Simulation summary

At the DFT (r2SCAN) level, Sn1 Ta1 V2 (space group Ama2) shows an average volume per atom of 17 Å³ per atom.

At the DFT (r2SCAN) level, Ca1 Co1 Ir1 (space group Imma) shows a size of the spin moment per cobalt atom with spin-orbit interaction included of 1.79 Bohr magnetons.

According to DFT (r2SCAN), Ag7 Mg1 (space group Fm-3m) has a Mg-site Vzz of 0.00 ×10²¹ V/m².

According to r2SCAN+U, Mn2 O8 Pu1 U1 (space group Cmmm) has a shortest Mn–O distance of 1.95 Å, a shortest Pu–O distance of 1.97 Å and a shortest U–O distance of 1.98 Å.

At the DFT (r2SCAN) level, Na3 S4 Ta1 (space group Fdd2) shows a calculated minimum direct band gap of 3.00 eV and a calculated Eg^SOC of 2.98 eV.

At the r2SCAN+rVV10 level, Bi1 Br1 Pb1 S2 (space group P2₁/m) shows a shortest Bi–S distance of 2.56 Å, a shortest Pb–S distance of 2.85 Å and a shortest Pb–Br distance of 3.12 Å.

At the r2SCAN+rVV10 level, C₂H₂AgN₇O₄ (space group P2₁2₁2₁) shows a shortest C–H distance of 1.07 Å, a shortest O–N distance of 1.23 Å, a N–N nearest-neighbor distance of 1.32 Å and a shortest Ag–N distance of 2.24 Å.

At the DFT (r2SCAN) level, NbW5Mo4 (space group P4/mmm) shows a bulk modulus B of 286 GPa.